formula & system & method & remark & infrared intensity I$_{⊥}$ (per cell, field perpendicular to the surface plane) [km/mol] \\
\hline
hydroxylated α-cristobalite SiO$_{2}$(101) (single silanols, 4.9 OH/nm²) & band of the Si-O stretch of OH bonded to Si (mixed with the bend of OH bonded to Si; motion of the slab's own bonds; the higher in wavenumber of 2 such; one mode per cell) at the reacting site after the step O-HfCl2(OH)* + H2O → O-HfCl(OH)2* + HCl (earlier: HfCl4 binds at O-H and loses Cl as HCl, then H2O replaces the grafted group's Cl with OH, releasing HCl), simulation cell of 1.6 nm² & r2SCAN+rVV10 & not checked against measurements; the product may have lower forms & 3.9 \\